Calculated properties

Crystal  Symmetry  System  Method  Remark  Result
4H-SiC(0001), with one OH on each top Si atom  -  reaction OH* + BuSH → SBu* + H2O (BuSH = butanethiol), 0.98 nm² cell  HSE06-D3(BJ)//r2SCAN+rVV10  not checked against measurements; on the hexagonally stacked one of this polytype's two terraces  reaction energy with the products still adsorbed, referenced to the separated reactants 0.34 eV; overall energy change of reaction from isolated reactants to isolated products 0.64 eV; desorption energy of the gaseous by-product 0.30 eV
amorphous In-Ga-Zn oxide (In:Ga:Zn = 1:2:1)  -  Ga atom (bonded to 5 O; 3.20 Å from the defect) at interstitial H (charge -1; as H on metal; nearest metals Zn at 1.6 Å, Ga at 1.8 Å, In at 3.1 Å, Ga at 3.2 Å and Ga at 3.2 Å)  HSE06 on r2SCAN geometries  such values missed their lab check; a learned potential made the glass; usually not the lowest form at this charge  C_Q(⁷¹Ga) 13.7 MHz
gas-phase reaction Si(iBu)(OMe)3 → SiH(OMe)3 + Me2C=CH2  -  -  PBE0-D3(BJ)  -  transition-state imaginary wavenumber (magnitude) 554 1/cm; C-H distance of the breaking bond at the TS 1.821 Å; Si-C distance of the breaking bond at the TS 2.100 Å; interatomic distance between silicon and hydrogen in the transition state, for the bond that forms 1.592 Å
HfZrO4  Pc, monoclinic  Si-H pair (Si_Hf–H_i), polar orthorhombic phase, Hf and Zr in alternate (001) planes, charge -1, C1 symmetry  r2SCAN meta-GGA  -  bond length r(H–Si) in the defect centre 1.400 Å; total spin moment m_spin 0 μ_B
the aqueous oxidation of the Si-Si bond of SiH2(OH)-Si(OH)3 (a cluster model of silicon) by HO2⁻  -  3 further explicit waters, etchant at 1 mol/L, multistep oxidation  ωB97M-V/SMD//B3LYP-D4  this method missed its lab check; the change with temperature is unreliable  Δ‡G at 80 °C (greatest increase from the reactants or any preceding local minimum) 33.2 kJ/mol; common logarithm of the transition-state theory (TST) rate per bond per second in 1 molar etchant at 80 °C 8.0
α-cristobalite SiO2(101) at a single-silanol coverage of 4.9 groups/nm²  -  etch step (*O)3Si(OCH3) + HCl(g) → (*O)3SiCl + CH3OH(g) (HCl replacing OCH3), 1.63 nm² cell  transition-state theory on RPBE//r2SCAN+rVV10  r2SCAN+rVV10 missed its lab check on barriers  log10 of the rate of passage through the TS in s⁻¹ per free site from the gas-phase reactant at 1 Torr and 25 °C -22.8; log10 of the rate of passage through the TS in s⁻¹ per free site from the gas-phase reactant at 1 Torr and 250 °C -12.3; log10 of the rate of passage through the TS in s⁻¹ per free site from the gas-phase reactant at 1 Torr and 600 °C -6.7
the reaction CHCHCHCHCCHC* → CCHCHCHCCHC* + H* on Ru(10-11)  -  -  rev-vdW-DF2  -  length of the breaking C-H bond in the transition state 1.46 Å; magnitude of the imaginary vibrational wavenumber at the saddle point, slab kept rigid 672 1/cm; Bader charge on the adsorbate in the transition state (net) -1.38 e; zero-point energy correction to the forward activation energy -0.14 eV
the reaction HI* → H* + I* on Mo(110)  -  -  harmonic transition-state theory on rev-vdW-DF2  this method missed its lab check on barriers; the saddle is mainly another motion than the bond's breaking  log10 of the forward rate constant in s⁻¹ at 200 °C 12.3; log10 of the forward rate constant in s⁻¹ at 300 °C 12.4; log10 of the forward rate constant in s⁻¹ at 400 °C 12.4; base-10 logarithm of the per-site reverse rate constant in s⁻¹ at 300 °C and unit coverages -8.4; log10 of the reactive uptake coefficient per gas-surface collision at T = 300 °C 0.0
reaction [ScI3]2(g) → 2 ScI3(s)  -  -  RPBE//rev-vdW-DF2  this method missed its lab check, putting depositions too far uphill  electronic contribution to the reaction energy -0.22 eV; reaction Gibbs energy at 200 °C with all gaseous species at partial pressures of 1 bar 0.92 eV; reaction Gibbs energy at 300 °C with all gaseous species at partial pressures of 1 bar 1.15 eV; reaction Gibbs energy at 400 °C with all gaseous species at partial pressures of 1 bar 1.37 eV
monoclinic HfO2  P21/c  Rh on Hf's site, net spin 2 μB at charge +1 and 1 μB at charge 0  HISS  the spin is unsure; the carrier changes its orbital on the way; the host also self-traps holes; such barriers missed their lab check, and real ones can be far lower  ΔE_b for hole capture, q = 0 (classical, from potential energy curves along the configuration coordinate) 0.02 eV; hole capture barrier from Marcus theory (initial charge state 0) 0.01 eV
cubic Y2O3  Ia-3, cubic  Pt replacing Y (Pt_Y), on the 24d site with 6 O neighbours at a mean 2.28 Å  HSE06 hybrid DFT  spin-orbit coupling matters here, and is left out; less sure for a partly filled d or f shell; a charge may not be stable; the host's gap may be too narrow  (+/0) charge transition level above the VBM 2.53 eV; (+/0) charge transition level below the CBM 3.12 eV; (0/−) charge transition level above the VBM 2.53 eV; (0/−) charge transition level below the CBM 3.12 eV
gas-phase dissociative ionization e⁻ + SiPhCl2 → SiPhCl + Cl⁺ + 2 e⁻  -  -  B2GP-PLYP-D3(BJ)//ωB97X-D3(BJ)  not checked against measurements  thermochemical threshold at 0 K 16.12 eV